{"compound": "zinc germanium dinitride", "space_group": "R-3m, rhombohedral", "method": "PBEsol", "remark": "doubtful", "c-axis phonon thermal conductivity κ_ph at room temperature [W/mK]": 3.784}